DFT results

a-InGaZnO (In:Ga:Zn = 1:1:4), Zn atom (bonded to 4 O and 1 H; to 4 O without the defect; 1.89 Å from the defect) at an O vacancy holding one H (charge +1; as H on metal; the missing O was bonded to 2 Ga and 1 Zn; nearest metals Zn at 1.9 Å, Ga at 1.9 Å, Ga at 1.9 Å, Ga at 3.2 Å and Ga at 3.4 Å); DFT (r2SCAN) (remark: such values missed their lab check; a learned potential made the glass); quadrupole coupling C_Q of ⁶⁷Zn -15.5 MHz; field-gradient asymmetry η 0.42
amorphous InGaZnO$_{4}$ (a-InGaZnO$_{4}$), Zn atom (neighbours O at 1.92, 1.94, 2.02 and 2.03 Å; nearest metal Ga at 3.06 Å; 2.67 Å from the defect) at interstitial H (charge +1; as a hydroxyl; nearest metals Zn at 2.5 Å, Zn at 2.5 Å, In at 2.6 Å, Zn at 2.7 Å and Ga at 3.1 Å); DFT (r2SCAN) (remark: such values missed their lab check; a learned potential made the glass; includes a lasting rearrangement of the glass); quadrupole coupling C_Q of ⁶⁷Zn 23.3 MHz; field-gradient asymmetry η 0.55